According to DFT (r2SCAN), monoclinic BaPd₃Zn₉ intermetallic (space group C2/m) has an average net Bader charge per Ba atom of 1.20 e, an average net Bader charge per Pd atom of -0.66 e and an average net Bader charge per Zn atom of 0.09 e.
At the r²SCAN+rVV10 level, triclinic C₈H₁₀N₁₄O₄ (space group P1̄) shows an average net Bader charge per C atom of 0.89 e, an average net Bader charge per H atom of 0.37 e, an average net Bader charge per O atom of -0.49 e and an average net Bader charge per N atom of -0.63 e.
According to DFT (r2SCAN), monoclinic NbCrSi₄ (niobium chromium silicide) (space group C2/m) has an average net Bader charge per Nb atom of 0.85 e, an average net Bader charge per Cr atom of 0.43 e and an average net Bader charge per Si atom of -0.32 e.
At the DFT (r2SCAN) level, CeScNi2Ge2 (space group P-3m1) shows an average net Bader charge per Ce atom of 1.52 e, an average net Bader charge per Sc atom of 1.55 e, an average net Bader charge per Ni atom of -0.64 e and an average net Bader charge per Ge atom of -0.89 e.
According to DFT (r2SCAN), tetragonal ScCo₄Al₃ intermetallic (space group P4/mmm) has an average net Bader charge per Sc atom of 1.45 e, an average net Bader charge per Co atom of -1.67 e and an average net Bader charge per Al atom of 1.74 e.
At the r²SCAN+rVV10 level, C6Te2F12 (space group P21/c) shows an average net Bader charge per C atom of 1.11 e, an average net Bader charge per Te atom of 0.73 e and an average net Bader charge per F atom of -0.68 e.
At the DFT (r2SCAN) level, tetragonal Ti₂TaPd intermetallic (space group P4/mmm) shows an average net Bader charge per Ti atom of 1.11 e, an average net Bader charge per Ta atom of -0.81 e and an average net Bader charge per Pd atom of -1.40 e.
According to DFT (r2SCAN), tetragonal Ca₂MnNi₃Ge₄ (calcium manganese nickel germanide) (space group P4̄m2) has an average net Bader charge per Ca atom of 1.39 e, an average net Bader charge per Mn atom of 0.51 e, an average net Bader charge per Ni atom of -0.46 e and an average net Bader charge per Ge atom of -0.48 e.
According to DFT (r2SCAN), orthorhombic Cu₂AuZn intermetallic (space group Pmm2) has an average net Bader charge per Cu atom of 0.07 e, an average net Bader charge per Au atom of -0.55 e and an average net Bader charge per Zn atom of 0.40 e.
At the DFT (r2SCAN) level, tetragonal Pu₅Ru₃ intermetallic (space group I4/mcm) shows an average net Bader charge per Pu atom of 0.83 e and an average net Bader charge per Ru atom of -1.39 e.
At the r²SCAN+rVV10 level, Rb3BiPu3Se8 (space group C2/m) shows an average net Bader charge per Rb atom of 0.80 e, an average net Bader charge per Bi atom of 1.20 e, an average net Bader charge per Pu atom of 1.78 e and an average net Bader charge per Se atom of -1.12 e.
At the DFT (r2SCAN) level, triclinic gadolinium digermanate (space group P1) shows an average net Bader charge per Gd atom of 2.24 e, an average net Bader charge per Ge atom of 2.44 e and an average net Bader charge per O atom of -1.34 e.
According to DFT (r2SCAN), monoclinic PrKP₄O₁₂ (space group P2₁) has an average net Bader charge per K atom of 0.90 e, an average net Bader charge per Pr atom of 2.43 e, an average net Bader charge per P atom of 3.88 e and an average net Bader charge per O atom of -1.57 e.
At the r²SCAN+rVV10 level, tetragonal AgHg₂InS₄ (silver mercury indium sulfide) (space group I4̄2m) shows an average net Bader charge per Ag atom of 0.43 e, an average net Bader charge per Hg atom of 0.59 e, an average net Bader charge per In atom of 1.34 e and an average net Bader charge per S atom of -0.74 e.
At the DFT (r2SCAN) level, monoclinic Zn₇Ga₃ intermetallic (space group C2/m) shows an average net Bader charge per Zn atom of 0.03 e and an average net Bader charge per Ga atom of -0.07 e.
According to r²SCAN+rVV10, Rb2Pt3Te4 (space group Fmmm) has an average net Bader charge per Rb atom of 0.81 e, an average net Bader charge per Pt atom of -0.48 e and an average net Bader charge per Te atom of -0.04 e.